DFT results

Formula; Case; Functional; Remark; Thermochemical onset at 0 K [eV]
gas-phase electron-impact dissociative ionization AlI2 + e⁻ → I⁺ + AlI + 2e⁻; -; CCSD(T)//ωB97X-D3(BJ); not checked against measurements; 11.84
the gas-phase ion-pair formation e⁻ + GaCl(OH)2 → Ga(OH)2⁺ + Cl⁻ + e⁻; -; ωB97M-V//ωB97X-D3(BJ); not checked against measurements; 8.45
the gas-phase dissociative ionization e⁻ + RuF2(NH2) → RuF(NH2)⁺ + F + 2 e⁻; -; CCSD(T)//ωB97X-D3(BJ); "not checked against measurements; a ground state's spin is unsure"; 12.58
gas-phase electron-impact dissociative ionization SnH3(NiPr2) + e⁻ → H⁺ + SnH2(NiPr2) + 2e⁻; -; B2GP-PLYP-D3(BJ)//ωB97X-D3(BJ); not checked against measurements; 16.47
gas-phase dissociative ionization e⁻ + HfF4(SMe2) → HfF4 + Me2S⁺ + 2 e⁻; -; PBE0-D3(BJ)//ωB97X-D3(BJ); not checked against measurements; 9.19
the gas-phase ion-pair formation e⁻ + W(CO)3 → W(CO)2⁻ + CO⁺ + e⁻; -; B2GP-PLYP-D3(BJ)//ωB97X-D3(BJ); not checked against measurements; 15.42
gas-phase dissociative electron attachment e⁻ + AlMe(Me-amd) → AlMe + Me-amd⁻; Me-amd: N,N'-dimethylacetamidinato; B2GP-PLYP-D3(BJ)//ωB97X-D3(BJ); not checked against measurements; 1.73
gas-phase dissociative ionization e⁻ + GaMe2(OMe) → GaMe2⁺ + OCH3 + 2 e⁻; -; PBE0-D3(BJ)//ωB97X-D3(BJ); not checked against measurements; 9.77
gas-phase ion-pair formation e⁻ + InMe2(SMe) → InMe2⁺ + SMe⁻ + e⁻; -; ωB97M-V//ωB97X-D3(BJ); not checked against measurements; 7.16
e + BH2(SiH3) → SiH3 + BH2+ + 2e (dissociative ionization, gas phase); -; B2GP-PLYP-D3(BJ)//ωB97X-D3(BJ); not checked against measurements; 11.78
gas-phase dissociative ionization e⁻ + SH(OEt) → S(OEt)⁺ + H + 2 e⁻; -; CCSD(T)//ωB97X-D3(BJ); not checked against measurements; 11.96
reaction TaO(NH2)2(g) + e⁻ → TaO(NH2)⁺(g) + NH2⁻(g) + e⁻; -; B2GP-PLYP-D3(BJ)//ωB97X-D3(BJ); not checked against measurements; 11.08